Q: What does HSE06-D3(BJ)//r2SCAN+rVV10 give for methoxo(methyl)bis(methylcyclopentadienyl)hafnium adsorbed on a-SiO$_{2}$ surface terminated by 4.1 Si-CH$_{3}$ nm⁻² (A = 1.45 nm² per cell) (remark: not checked against measurements; one patch of a glass that a learned potential made; the slab may have a lower form)?
A: The molecular adsorption energy, E(surface + molecule) − E(surface) − E(molecule) is -0.87 eV.

Task: estimate the ωB97M-V//ωB97X-D3(BJ) result for the gas-phase ion-pair formation e⁻ + NHEt → CH2=NH⁺ + CH3⁻ + e⁻ (parent molecule: ethylaminyl radical) (remark: not checked against measurements).
Answer: thermochemical threshold at 0 K 10.66 eV

Q: What does rev-vdW-DF2 give for NH2 adsorbed on Al-terminated RuAl(100)?
A: The Bader charge on the adsorbate (net) is -0.88 e, the ΔWF on adsorption, 1.07 nm² per adsorbate is -0.18 eV and the highest harmonic vibrational frequency of the adsorbate is 3387 cm^-1.

Task: estimate the harmonic transition-state theory on optB88-vdW//rev-vdW-DF2 result for dissociation of H from adsorbed SiH$_{3}$OC(CH$_{3}$)(CHC(CH$_{3}$)(O)), leaving SiH$_{2}$OC(CH$_{3}$)(CHC(CH$_{3}$)(O))* with H* also adsorbed, at Ir(111) (remark: the same calculation in rev-vdW-DF2 missed its lab check on barriers; a pose with a barely broken bond is lower; the barrier may be far too high, as the path may not begin at the reactant's lowest pose; it probably has a faster way to split; no saddle was found on the path; further bonds break past the saddle).
Answer: log10 of the reverse rate constant in s⁻¹ at 300 °C, per site at unit coverages -4.6

Task: estimate the CCSD(T)//ωB97X-D3(BJ) result for the gas-phase dissociative electron attachment e⁻ + Sn(OMe) → Sn⁻ + OCH3 (remark: not checked against measurements).
Answer: thermochemical threshold at 0 K 1.94 eV

Task: estimate the ωB97M-V//PBE0-D3(BJ) in PySCF result for the gas-phase reaction BH3(PH3) → BH3 + PH3 (remark: this method missed its lab check).
Answer: bond-breaking enthalpy at 298 K 94.9 kJ mol⁻¹

Task: estimate the LAK on r2SCAN geometries result for an O atom (bonded to 2 In and 1 Zn at 1.87 to 2.04 Å) in melt-quenched amorphous InGaZnO$_{4}$ (quench rate 3 K/ps) (pristine, quenched model 5) (remark: such values missed their lab check; a learned potential made the glass).
Answer: electric quadrupole coupling constant C_Q of the O-17 nucleus 4.20 MHz

Q: What does CCSD(T)//ωB97X-D3(BJ) give for gaseous SiH(NHtBu) (name: (tert-butylamido)hydridosilicon) (remark: not checked against measurements)?
A: The IP_vert is 8.38 eV and the adiabatic ionisation potential (AIP) is 7.99 eV.

Q: What does r2SCAN-D4//ωB97X-D3(BJ) give for the gas-phase protolysis Ir(MeCp)(cod) + HCOOH → Ir(HCOO)(cod) + MeCpH (MeCpH: 1-methylcyclopentadiene, cod: 1,5-cyclooctadiene) (remark: the same calculation in ωB97M-V missed its lab check on transition metals' reaction enthalpies)?
A: The enthalpy of reaction at 298 K is 72.3 kJ mol⁻¹.

Q: What does RPBE on rescaled r2SCAN geometries give for O bound to the Si vacancy in titanium disilicide (Cmcm) (lowest-energy Si site, O coordinated by 1 Si and 2 Ti, vacancy formation energy included, O referenced to O$_{2}$ gas and Si to the pure element) (remark: not checked against measurements)?
A: The solution energy without ZPE correction is -0.74 eV and the energy of dissolution (r2SCAN ZPVE included) is -0.71 eV.

Q: What does scalar-relativistic PBE0 give for an isolated neutral Ru–Re atom pair (pair energy minus the sum of the isolated-atom energies, lowest state found) (remark: not checked against measurements)?
A: The pair potential V(r) at r = 0.35 Å is 10934.0 eV, the pair potential V(r) at r = 0.4 Å is 7484.4 eV, the pair potential V(r) at r = 0.45 Å is 5197.0 eV, the pair potential V(r) at r = 0.5 Å is 3663.0 eV, the pair potential V(r) at r = 0.6 Å is 1962.3 eV and the pair potential V(r) at r = 0.7 Å is 1120.7 eV.

Q: What does r2SCAN+rVV10 give for a short-circuited Au(111)/Hf$_{0.5}$Zr$_{0.5}$O$_{2}$(111)/Au(111) capacitor with the film in the ferroelectric Pca2_1 phase (6 cation planes thick, ordered alloy, fcc Au strained to fit the film, abrupt single-domain model, polarization counted from cubic fluorite, at the interface that the polarization points away from) (remark: not checked against measurements; the electrode is strained by up to 7.2%; an electrode reconstructed)?
A: The interplanar distance from the film's interfacial cation layer to the nearest electrode plane is 3.46 angstrom, the buckling of the first electrode layer is 1.64 angstrom, the net charge of the nearer electrode half by Bader partitioning, normalised to interface area is 0.65 e/nm², the average Bader charge per O atom in the film's outermost O layer is -1.26 e and the largest outward offset of the film's O from its terminal cation layer is 1.15 angstrom.